First-principles data

the isolated neutral Cu–Ta diatomic system (most stable electronic state found) was studied in scalar-relativistic r2SCAN, where its highest occupied orbital eigenvalue εH at 0.35 Å equals -5.44 eV, its highest occupied orbital eigenvalue εH at 0.4 Å equals -7.12 eV, its highest occupied orbital eigenvalue εH at 0.45 Å equals -5.86 eV, its highest occupied orbital eigenvalue εH at 0.5 Å equals -5.27 eV, its highest occupied orbital eigenvalue εH at 0.6 Å equals -4.36 eV and its highest occupied orbital eigenvalue εH at 0.7 Å equals -4.94 eV. an isolated pair of neutral F and Kr atoms (lowest electronic state found) was studied in scalar-relativistic r2SCAN, where its highest occupied orbital eigenvalue εH at 1.6 Å equals -5.07 eV, its highest occupied orbital eigenvalue εH at 1.8 Å equals -6.81 eV, its highest occupied orbital eigenvalue εH at 2 Å equals -8.24 eV, its highest occupied orbital eigenvalue εH at 2.2 Å equals -9.19 eV and its highest occupied orbital eigenvalue εH at 2.4 Å equals -9.50 eV. Within scalar-relativistic r2SCAN, the isolated neutral P–Ga diatomic system (most stable electronic state found) is found to have a highest occupied orbital eigenvalue εH at 0.2 Å of -4.17 eV, a highest occupied orbital eigenvalue εH at 0.25 Å of -3.63 eV, a highest occupied orbital eigenvalue εH at 0.3 Å of -2.99 eV, a highest occupied orbital eigenvalue εH at 0.35 Å of -2.83 eV, a highest occupied orbital eigenvalue εH at 0.4 Å of -2.69 eV and a highest occupied orbital eigenvalue εH at 0.45 Å of -2.88 eV. Within scalar-relativistic r2SCAN, the isolated neutral He–La diatomic system (most stable electronic state found) is found to have a highest occupied orbital eigenvalue εH at 0.35 Å of -3.22 eV, a highest occupied orbital eigenvalue εH at 0.4 Å of -3.15 eV, a highest occupied orbital eigenvalue εH at 0.45 Å of -3.04 eV, a highest occupied orbital eigenvalue εH at 0.5 Å of -2.30 eV, a highest occupied orbital eigenvalue εH at 0.6 Å of -2.90 eV and a highest occupied orbital eigenvalue εH at 0.7 Å of -3.04 eV.